DFT results

We ran DFT-PBE on trilithium bismuthide in P6_3/mmc (under uniaxial strain of -0.8% in the [0001] direction) and found that its lowest optical phonon at the zone centre (negative if imaginary) is 38.25 cm⁻¹.